DFT results

CMo2 in P-3m1, trigonal / DFT (LDA) / density of states N(E) averaged over approximately E_F ± 0.2 eV 0.469 states/eV per atom / Fermi velocity averaged over the Fermi surface 6.421 10⁵ m/s
RuAs4 in P-1, triclinic / DFT-PBEsol / formation energy from the elements -0.19 eV atom⁻¹
Zn2Sb in P63/mmc / DFT-PBEsol / formation energy from the elements 0.15 eV atom⁻¹
Ti3PdAg2 in P4/mmm, tetragonal / DFT-r2SCAN / density of states N(E) averaged over approximately E_F ± 0.2 eV 0.851 states/eV per atom / spin polarisation near the Fermi level 12.10 % / max. atomic spin moment m_s 0.900 Bohr magnetons / ħω_p (directional average) 4.561 eV / ħω_p,ab 4.681 eV / unscreened plasma frequency along c 4.312 eV
Sc4In2AlN7 in R3m, rhombohedral / DFT-HSE06 / calculated smallest valence-to-conduction band gap at the same k-point 2.916 eV
SrMoAsO6 in P312 / PBEsol+U / density of states N(E) averaged over approximately E_F ± 0.2 eV 0.269 states/eV per atom
Pt2CuAl in P4/mmm, tetragonal / optB88-vdW / formation energy from the elements -0.69 eV atom⁻¹
Pb3P4 in P-43m, cubic / PET-OMAD-S (machine-learned potential) / shear modulus (VRH average) 13.47 GPa / aggregate Young's modulus Y (VRH) 33.09 GPa / elastic tensor component C11 32.77 GPa / elastic tensor component C12 14.09 GPa / elastic tensor component C44 17.21 GPa / ν (Hill average) 0.229
Ir4Sb3AsSe4 in R3, rhombohedral / DFT-r2SCAN / formation energy from the elements -0.54 eV atom⁻¹
CuNiSb2 in P-3m1, trigonal / AM05 / density of states N(E) averaged over approximately E_F ± 0.2 eV 0.373 states/eV per atom / Fermi velocity averaged over the Fermi surface 7.510 10⁵ m/s
Ta2NbSi6 in C222, orthorhombic / DFT-PBEsol / lowest optical phonon frequency at Γ (imaginary shown as negative) 113.1 cm^-1 / electron-phonon coupling parameter 0.381 / electronic MFP λ_e (T = 300 K) 7.497 nm
monteponite (CdO) / DFT-HSE06 / calculated bandgap 0.90 eV [measured: optical gap = 2.5 eV]
PdPt5Cu2 in I4/mmm, tetragonal / PET-OMat-S (machine-learned potential) / formation energy from the elements -0.11 eV atom⁻¹
Na4SrP2 in R-3m, rhombohedral / DFT-HSE06 / calculated smallest valence-to-conduction band gap at the same k-point 1.512 eV
RuPd5GeSi2 in Amm2, orthorhombic / DFT-PBEsol / bulk modulus 196 GPa
DyIrSi3 in I4mm, tetragonal, ε_[100] = -2%, uniaxial / MVS (remark: doubtful: the cells may be in different spin or electronic states, so their differences needn't come from the stated change) / magnetic moment per atom 0.95 μ_B/atom